formula	space group	case	method	formation energy [eV per atom]
ZrTiCu2GeSi	I4mm	-	DFT-r2SCAN	-0.57
cesium lutetium scandium telluride (Cs₃Lu₂Sc₇Te₁₂)	#12	-	r2SCAN+rVV10	-1.44
SF₈	#148	-	r2SCAN+rVV10	-1.53
rubidium nickel selenide (Rb₂NiSe₂)	#71	-	DFT-r2SCAN	-0.94
InSc₂₈As₂₄Te₈	#164	spin-unpolarized	r2SCAN+rVV10	-1.50
Ir2In2Sn	Pcca	-	DFT-r2SCAN	-0.19
Nb4In2C3	P-3m1	-	r2SCAN+rVV10	-0.56
HgCd2O3	R-3m	-	DFT-r2SCAN	-0.98
MoNb₂Ag₂O₈F₂	#39	-	r2SCAN+rVV10	-2.22
Nb₃C₂Se₂	#186	-	r2SCAN+rVV10	-0.79
Mo36B36H	I-4m2	no spin	DFT-r2SCAN	-0.50
gadolinium zirconium vanadium oxide (GdZr₆VO₁₆)	#1	-	DFT-r2SCAN	-3.56